NiAu3Sn6 [P21/c] / r2SCAN / formation energy -0.1 eV atom⁻¹
KNpVCl₆ [P3̄1c] / r²SCAN+U+rVV10 / magnitude of the Np spin magnetic moment with spin-orbit coupling 3.55 μB / magnitude of the V spin magnetic moment with spin-orbit coupling 2.49 μB
Ba₃GaS₄Cl [Pnma] / r²SCAN+rVV10 shifted to the HSE06 gap / refractive index n_a at 589 nm 2.20 / refractive index n_b at 589 nm 2.24 / n_c(589 nm) 2.18
C₁₄H₁₆O₄Se [C2/c] / r²SCAN+rVV10 / electron density-of-states effective mass 6.6 m_e / effective density of states in the conduction band at 300 K 4.2e+20 per cm³ / ΔE to next CB 0.01 eV / valence-band hole effective mass 11 m_e / hole density-of-states effective mass 12 m_e / VB effective density of states at 300 K 1e+21 per cm³